Calculated properties

r²SCAN+rVV10 predicts that the reaction O-H* + HfCp(NMe2)3 → O-Hf(C5H5)(NMe2)2* + HNMe2 (HfCp(NMe2)3 = (cyclopentadienyl)tris(dimethylamido)hafnium) at a full inhibitor layer of (dimethylamino)dimethyl(octyl)silane (bound by SiMe2(nOct)(NMe2) + H* → SiC10H23* + C2H7N; 2.8 per nm²), less one molecule per cell, on amorphous SiO2 with 4.1 OH per nm² (1.45 nm² cell) (remark: an unconfirmed saddle; one patch of a glass that a learned potential made; the reference layer relaxed to a lower form; the slab has a lower form) has a d_TS(H–N), reacting atoms of 1.46 Å, a d_TS(Hf–O), reacting atoms of 2.87 Å, a d_TS(O–H), reacting atoms of 1.08 Å and a d_TS(Hf–N), reacting atoms of 2.18 Å.
r²SCAN+rVV10 predicts that the reaction N-H* + Hf(NMe2)4 → N-Hf(NMe2)3* + HNMe2 (Hf(NMe2)4 = tetrakis(dimethylamido)hafnium) at a full inhibitor layer of 1,2-ethanedithiol (bound by ethanedithiol + NH2* → C2H5S2* + NH3; 3.4 per nm²) on a-Si3N4 slab terminated by NH2 (4.3 nm⁻²) and NH (4.3 nm⁻²) (surface cell area 1.16 nm²) (remark: an unconfirmed saddle; one patch of a glass that a learned potential made; the reference layer relaxed to a lower form; the slab has a lower form) has a shorter reacting H-N distance at the transition state of 1.05 Å, a TS H···N distance, longer reacting contact of 1.75 Å, a shorter reacting Hf-N distance at the transition state of 2.30 Å and a TS Hf···N distance, longer reacting contact of 3.13 Å.
r²SCAN+rVV10 gives the reaction [C6H4FN]H* + Hf(NMe2)4 → [C6H4FN]Hf(NMe2)3* + HNMe2 (Hf(NMe2)4 = tetrakis(dimethylamido)hafnium) at a full inhibitor layer of FC6H4NH2 (bound by FC6H4NH2 + OH* → C6H5NF* + H2O; 3.3 per nm²), less one molecule per cell, on a-HfO2 slab with 6.7 surface OH per nm² (surface cell area 1.19 nm²) (remark: one patch of a glass that a learned potential made) a shorter reacting H-N distance at the transition state of 1.31 Å, a TS H···N distance, longer reacting contact of 1.36 Å, a shorter reacting Hf-N distance at the transition state of 2.21 Å and a TS Hf···N distance, longer reacting contact of 2.37 Å.